Computed values

rev-vdW-DF2 run on Zr(CH3CH(CH2)CH3)Br3 adsorbed on Al-terminated D023-ZrAl3(110) finished: nearest-neighbour Zr_ads–Al_surf distance = 2.92 angstrom, nearest-neighbour distance from adsorbate Zr to surface Zr = 3.01 angstrom, nearest-neighbour Br_ads–Al_surf distance = 2.54 angstrom, nearest-neighbour C_ads–Al_surf distance = 2.21 angstrom, r_max(Zr–Br), adsorbate-internal bonds = 2.75 angstrom, length of the Zr–C bond in the adsorbed state = 2.48 angstrom